Computed values

compound & symmetry & case & method & remark & result \\
\hline
monoclinic Li$_{8}$Te$_{3}$SeO$_{16}$ & P2 & - & SOGGA & doubtful: it includes the strain energy of another functional's geometry & mixing energy relative to Li$_{2}$TeO$_{4}$ and Li$_{2}$SeO$_{4}$ in the P4122 structure 4.922 meV/atom \\
monoclinic OsScCa$_{2}$O$_{6}$ & P2$_{1}$/c & (010) surface plane, 11.2 Å thin film & HISS & not the ground state & ionisation energy 6.48 eV \\
orthorhombic NiCoLaAs$_{2}$ & Cmme & - & DFT-HSE06 & - & density of electronic states g(E) within roughly 0.4 eV on either side of the Fermi level 0.346 states/eV per atom \\
Sc2Hf3N4 & P-3m1 & - & HSE12s & - & theoretical energy gap 0.00 eV \\
cubic PtRhFe$_{4}$ & F-43m & Fe$_{Rh}^{0}$, supercell of 24 atoms & r2SCAN+rVV10 & - & density of electronic states g(E) within roughly 0.4 eV on either side of the Fermi level 0.645 states/eV per atom; electron spin polarization in an energy window around E$_{F}$ -56.14 %; cell spin magnetic moment 51.44 μ_B; maximum spin magnetic moment on a single atom 3.244 μ_B \\
tetragonal Au$_{2}$MnMg & P4/mmm & Re$_{Mn}$, 1 of 8 replaced & DFT-r2SCAN & doubtful & density of electronic states g(E) within roughly 0.4 eV on either side of the Fermi level 0.386 states/eV per atom; electron spin polarization in an energy window around E$_{F}$ -12.70 %; cell spin magnetic moment 29.23 μ_B; maximum spin magnetic moment on a single atom 4.341 μ_B \\
orthorhombic WVGeSi$_{3}$ & Amm2 & Hf$_{W}$, 1 of 6 replaced & DFT (LDA) & doubtful: it includes the strain energy of another functional's geometry & energy of substitution 0.24 eV \\
Ti$_{2}$HfSe & - & film, in (110) orientation,, around 10 Å in thickness, indices relative to the ordered structure's axes & DFT-HSE06 & - & vacuum work function 3.24 eV \\
tetragonal NiPtFeMo & I-4m2 & (100) surface plane, 3.6 Å thin film & DFT-PBEsol & - & density of electronic states g(E) within roughly 0.2 eV on either side of the Fermi level 1.238 states/eV per atom; electron spin polarization in an energy window around E$_{F}$ -14.67 %; maximum spin magnetic moment on a single atom 2.467 μ_B \\
WVS3Se & P3m1 & P substituting for S (site 1 of 6), 1 in 18 & r2SCAN+D3(BJ)-ATM & - & density of electronic states g(E) within roughly 0.4 eV on either side of the Fermi level 0.245 states/eV per atom; electron spin polarization in an energy window around E$_{F}$ -30.32 %; cell spin magnetic moment 5.828 μ_B; maximum spin magnetic moment on a single atom 0.980 μ_B \\
Zn3SSe2 & Cc & (010) surface, 11.8 Å film & HISS & - & ionisation energy 6.73 eV \\
tetragonal AuPd$_{14}$Zr & P4/mmm & O$_{i}^{0}$, supercell size: 32 atoms, reference: pure elements & MACE-MPA-0 (machine-learned potential) & - & energy of formation 0.05 eV \\
3C-GeC & - & - & GW (G₀W₀@PBE) & - & theoretical energy gap 2.24 eV \\
LaPSe & Pnma & (110) surface, 10.3 Å film & DFT-HSE06 & - & theoretical smallest direct gap 1.091 eV \\
tetragonal AuZr & P4/mmm & - & HISS & - & density of electronic states g(E) within roughly 0.4 eV on either side of the Fermi level 0.849 states/eV per atom \\
PtAg3 & Pm-3m & - & vdW-DF3-opt1 & - & density of electronic states g(E) within roughly 0.4 eV on either side of the Fermi level 0.344 states/eV per atom \\